Calculated properties

When the band of the scissor of CH2 bonded to two C (one mode per cell) at the reacting site before the step O-H* + O-Ru(EtCp)* → (O)2Ru* + EtCpH (earlier: Ru(EtCp)(dmpd) binds at O-H and loses dmpd as Hdmpd; dmpd = 2,4-dimethylpentadienyl) on amorphous SiO2 with a surface OH density of 4.1 nm⁻² (cell area 1.5 nm²) is calculated with rev-vdW-DF2 (remark: not checked against measurements; one small patch, and a learned potential made the glass), the IR band intensity per simulation cell (electric field along the surface normal) is 2.0 km/mol.